Computed values

[harmonic transition-state theory on optB88-vdW//rev-vdW-DF2] CH2CH* → C2H2* + H* on Al/Ir-terminated IrAl(110) (remark: the same calculation in rev-vdW-DF2 missed its lab check on barriers): log10 of the forward rate constant in s⁻¹ at 200 °C = 8.2, log10 of the forward rate constant in s⁻¹ at 300 °C = 9.1, log10 of the forward rate constant in s⁻¹ at 400 °C = 9.7, log10 of the reverse rate constant in s⁻¹ at 300 °C, per site at unit coverages = 3.0
[harmonic transition-state theory on optB88-vdW//rev-vdW-DF2] reaction RhCp(CO)2* → Rh(cyclo[CCHCHCHCH])(CO)2* + H* on Rh(111) precovered with 10.2 O per nm², slab area 1.57 × 10⁻¹⁴ cm² per cell (remark: the same calculation in rev-vdW-DF2 missed its lab check on clean surfaces' barriers; may be too fast, as any rise to the separated fragments isn't counted): log10 of the forward rate constant in s⁻¹ at 200 °C = -4.8, log10 of the forward rate constant in s⁻¹ at 300 °C = -1.7, log10 of the forward rate constant in s⁻¹ at 400 °C = 0.5, common logarithm of the reaction probability per surface collision from the gas phase at 300 °C, layer blocking not included = -1.0
[harmonic transition-state theory on RPBE//rev-vdW-DF2] the reaction Ru(EtCp)2* → Ru(cyclo[C(CHCH3)CHCHCHCH])(EtCp)* + H* on Ru(0001) precovered with 7.5 O per nm², 1.59 nm² cell (remark: the barrier may be too high, as the path starts above the reactants' lowest state; may be too fast, as any rise to the separated fragments isn't counted; the reactant is unbound in this method, so this means little): log10 of the forward rate constant in s⁻¹ at 200 °C = 3.4, log10 of the forward rate constant in s⁻¹ at 300 °C = 5.1, log10 of the forward rate constant in s⁻¹ at 400 °C = 6.3
[harmonic transition-state theory on rev-vdW-DF2] the reaction CCH2CH2C* → CCH2CHC* + H* on Ir(111) (remark: this method missed its lab check on barriers): log10 of the forward rate constant in s⁻¹ at 200 °C = 3.7, log10 of the forward rate constant in s⁻¹ at 300 °C = 5.4, log10 of the forward rate constant in s⁻¹ at 400 °C = 6.5, log10 of the reverse rate constant in s⁻¹ at 300 °C, per site at unit coverages = 6.8
[harmonic transition-state theory on r2SCAN+rVV10//rev-vdW-DF2] reaction of adsorbed Ti(NH2)F to give adsorbed Ti(HF)(NH) on a slab of TiN(100) terminated by N/Ti (remark: the same calculation in rev-vdW-DF2 missed its lab check on barriers; probably too high; only an estimate, as no saddle converged; a reactant or product has no intact minimum): log10 of the forward rate constant in s⁻¹ at 200 °C = -18.1, log10 of the forward rate constant in s⁻¹ at 300 °C = -12.3, log10 of the forward rate constant in s⁻¹ at 400 °C = -8.2
[harmonic transition-state theory on optB88-vdW//rev-vdW-DF2] elementary step AlH(CH3)2Cl* + Rh(CO)2* → Rh(CH3)(CO)2* + AlH(CH3)Cl* on Al/Rh-terminated RhAl(110) (remark: the same calculation in rev-vdW-DF2 missed its lab check on barriers; a bond is so stretched that an adsorbate may be little more than its pieces; the barrier may be far too high, as the path may not begin at the reactant's lowest pose): log10 of the forward rate coefficient in s⁻¹ per surface site at 200 °C, for unit coverages of the reactants = 0.2, log10 of the forward rate coefficient in s⁻¹ per surface site at 300 °C, for unit coverages of the reactants = 2.3, log10 of the forward rate coefficient in s⁻¹ per surface site at 400 °C, for unit coverages of the reactants = 3.8
[harmonic transition-state theory on optB88-vdW//rev-vdW-DF2] decomposition CH3NHC* → CH2NHC* + H* over Ni-terminated δ-Ni2Si(100), indexed with b < a < c (remark: the same calculation in rev-vdW-DF2 missed its lab check on barriers): log10 of the forward rate constant in s⁻¹ at 200 °C = 3.0, log10 of the forward rate constant in s⁻¹ at 300 °C = 4.7, log10 of the forward rate constant in s⁻¹ at 400 °C = 5.9, log10 of the reverse rate constant in s⁻¹ at 300 °C, per site at unit coverages = 10.0
[harmonic transition-state theory on RPBE//rev-vdW-DF2] reaction Ir(C2H4)2* → Ir(C2H4)* + C2H4* on Si-terminated IrSi(011) (axes b < a < c) (remark: only an estimate, as no saddle converged): log10 of the forward rate constant in s⁻¹ at 200 °C = 5.2, log10 of the forward rate constant in s⁻¹ at 300 °C = 7.0, log10 of the forward rate constant in s⁻¹ at 400 °C = 8.2, log10 of the reverse rate constant in s⁻¹ at 300 °C, per site at unit coverages = 10.0
[harmonic transition-state theory on optB88-vdW//rev-vdW-DF2] the reaction dmap* → CH3N(CH3)CH2C(CH3)O* + H* on Al/Ni-terminated NiAl(110), dmap: 1-dimethylamino-2-propoxide (remark: the same calculation in rev-vdW-DF2 missed its lab check on barriers): log10 of the forward rate constant in s⁻¹ at 200 °C = 0.6, log10 of the forward rate constant in s⁻¹ at 300 °C = 2.8, log10 of the forward rate constant in s⁻¹ at 400 °C = 4.3, log10 of the reverse rate constant in s⁻¹ at 300 °C, per site at unit coverages = 7.7
[harmonic transition-state theory on optB88-vdW//rev-vdW-DF2] the reaction MoH2* + H* → MoH* + H2* on Mo/N-terminated β-Mo2N(001) (remark: the same calculation in rev-vdW-DF2 missed its lab check on barriers): log10 of the forward rate coefficient in s⁻¹ per surface site at 200 °C, for unit coverages of the reactants = 2.8, log10 of the forward rate coefficient in s⁻¹ per surface site at 300 °C, for unit coverages of the reactants = 4.7, log10 of the forward rate coefficient in s⁻¹ per surface site at 400 °C, for unit coverages of the reactants = 6.0, log10 of the reverse rate constant in s⁻¹ at 300 °C, per site at unit coverages = 12.4
[harmonic transition-state theory on optB88-vdW//rev-vdW-DF2] the reaction CH2NC* → CH2* + CN* on Si-terminated CoSi2(111) (remark: the same calculation in rev-vdW-DF2 missed its lab check on barriers): log10 of the forward rate constant in s⁻¹ at 200 °C = 3.4, log10 of the forward rate constant in s⁻¹ at 300 °C = 5.2, log10 of the forward rate constant in s⁻¹ at 400 °C = 6.5, log10 of the reverse rate constant in s⁻¹ at 300 °C, per site at unit coverages = 2.8
[harmonic transition-state theory on rev-vdW-DF2] loss of one F atom from adsorbed BHF2 to the Mo(111) surface, leaving BHF* and F* (remark: this method missed its lab check on barriers): log10 of the forward rate constant in s⁻¹ at 200 °C = 10.1, log10 of the forward rate constant in s⁻¹ at 300 °C = 10.6, log10 of the forward rate constant in s⁻¹ at 400 °C = 10.9, log10 of the reverse rate constant in s⁻¹ at 300 °C, per site at unit coverages = 6.8, log10 of the probability of reaction per surface impingement from the gas at 300 °C = 0.0
[harmonic transition-state theory on optB88-vdW//rev-vdW-DF2] reaction CCHCHCHC* → CHCHC* + CHC* on Al-terminated γ-TiAl(110) (remark: the same calculation in rev-vdW-DF2 missed its lab check on barriers; a much lower path may exist): log10 of the forward rate constant in s⁻¹ at 200 °C = -2.6, log10 of the forward rate constant in s⁻¹ at 300 °C = 0.0, log10 of the forward rate constant in s⁻¹ at 400 °C = 1.8, log10 of the reverse rate constant in s⁻¹ at 300 °C, per site at unit coverages = 4.1
[harmonic transition-state theory on rev-vdW-DF2] the reaction Co(iPr-amd)2* → Co(iPr-amd)* + iPr-amd* on Co/Si-terminated CoSi(100), iPr-amd: N,N'-diisopropylacetamidinate (remark: this method missed its lab check on barriers; close to its periodic image, so may depend on the cell's size; the barrier may be far too high, as the path may not begin at the reactant's lowest pose; only an estimate, as no saddle converged): log10 of the forward rate constant in s⁻¹ at 200 °C = -2.1, log10 of the forward rate constant in s⁻¹ at 300 °C = 0.5, log10 of the forward rate constant in s⁻¹ at 400 °C = 2.3
[harmonic transition-state theory on optB88-vdW//rev-vdW-DF2] F–P bond cleavage in adsorbed PF, leaving F* and P*, on NiSi(111) with mixed Ni/Si termination (remark: the same calculation in rev-vdW-DF2 missed its lab check on barriers): log10 of the forward rate constant in s⁻¹ at 200 °C = 8.8, log10 of the forward rate constant in s⁻¹ at 300 °C = 9.4, log10 of the forward rate constant in s⁻¹ at 400 °C = 9.9, log10 of the reverse rate constant in s⁻¹ at 300 °C, per site at unit coverages = -5.8
[harmonic transition-state theory on r2SCAN+rVV10//rev-vdW-DF2] formation of Ta(HBr)NBr4* from Ta(NH)Br5* on the N-terminated (10-11) facet of ε-phase TaN (remark: the same calculation in rev-vdW-DF2 missed its lab check on barriers; only an estimate, as no saddle converged): log10 of the forward rate constant in s⁻¹ at 200 °C = 2.9, log10 of the forward rate constant in s⁻¹ at 300 °C = 5.0, log10 of the forward rate constant in s⁻¹ at 400 °C = 6.4, common logarithm of the rate constant of the back reaction in s⁻¹ at 300 °C = 11.7
[harmonic transition-state theory on r2SCAN+rVV10//rev-vdW-DF2] fragmentation of surface-bound Mo(CO)4 into surface-bound Mo(CO)3 and CO on the silicon-terminated (10-11) face of MoSi2 in its hexagonal form (remark: the same calculation in rev-vdW-DF2 missed its lab check on barriers): log10 of the forward rate constant in s⁻¹ at 200 °C = 8.3, log10 of the forward rate constant in s⁻¹ at 300 °C = 9.2, log10 of the forward rate constant in s⁻¹ at 400 °C = 9.9, log10 of the reverse rate constant in s⁻¹ at 300 °C, per site at unit coverages = 1.8
[harmonic transition-state theory on RPBE//rev-vdW-DF2] loss of one N atom from adsorbed CH3N to the W(110) surface, leaving CH3* and N*: log10 of the forward rate constant in s⁻¹ at 200 °C = -3.1, log10 of the forward rate constant in s⁻¹ at 300 °C = -0.2, log10 of the forward rate constant in s⁻¹ at 400 °C = 1.9, log10 of the reverse rate constant in s⁻¹ at 300 °C, per site at unit coverages = -4.5
[harmonic transition-state theory on rev-vdW-DF2] bond scission of adsorbed CHCC that gives CH* and C2* on the Al-terminated (110) surface of Al3Ta (remark: this method missed its lab check on barriers): log10 of the forward rate constant in s⁻¹ at 200 °C = -7.5, log10 of the forward rate constant in s⁻¹ at 300 °C = -3.8, log10 of the forward rate constant in s⁻¹ at 400 °C = -1.3, log10 of the reverse rate constant in s⁻¹ at 300 °C, per site at unit coverages = 7.1
[harmonic transition-state theory on RPBE//rev-vdW-DF2] the reaction RuF* + H* → Ru* + HF* on Al-terminated RuAl(100) (remark: an earlier saddle may be higher): log10 of the forward rate coefficient in s⁻¹ per surface site at 200 °C, for unit coverages of the reactants = -2.4, log10 of the forward rate coefficient in s⁻¹ per surface site at 300 °C, for unit coverages of the reactants = 0.3, log10 of the forward rate coefficient in s⁻¹ per surface site at 400 °C, for unit coverages of the reactants = 2.1, log10 of the reverse rate constant in s⁻¹ at 300 °C, per site at unit coverages = 10.0
[harmonic transition-state theory on optB88-vdW//rev-vdW-DF2] CHCHCCHCHC* → CHCCHCHC* + CH* on Ni(111) (remark: the same calculation in rev-vdW-DF2 missed its lab check on barriers; the barrier may be too low, as DFT didn't follow the whole path): log10 of the forward rate constant in s⁻¹ at 200 °C = 4.9, log10 of the forward rate constant in s⁻¹ at 300 °C = 6.4, log10 of the forward rate constant in s⁻¹ at 400 °C = 7.5, log10 of the reverse rate constant in s⁻¹ at 300 °C, per site at unit coverages = 3.9
[harmonic transition-state theory on rev-vdW-DF2] AlHCl* → AlH* + Cl* on Al/Sc-terminated Al3Sc(111) (remark: this method missed its lab check on barriers): log10 of the forward rate constant in s⁻¹ at 200 °C = 9.8, log10 of the forward rate constant in s⁻¹ at 300 °C = 10.3, log10 of the forward rate constant in s⁻¹ at 400 °C = 10.7, log10 of the reverse rate constant in s⁻¹ at 300 °C, per site at unit coverages = 10.7
[harmonic transition-state theory on RPBE//rev-vdW-DF2] the reaction CH2CH* → CH2* + CH* on Si-terminated NbSi2(10-12) (remark: the barrier may be far too high, as the path may not begin at the reactant's lowest pose): log10 of the forward rate constant in s⁻¹ at 200 °C = 4.0, log10 of the forward rate constant in s⁻¹ at 300 °C = 5.6, log10 of the forward rate constant in s⁻¹ at 400 °C = 6.7, log10 of the reverse rate constant in s⁻¹ at 300 °C, per site at unit coverages = 4.0